{"formula": "1T-HfTe2", "sg": "No. 164", "xc": "r2SCAN+D3(BJ)", "volume per atom [Å³ per atom]": 30.7}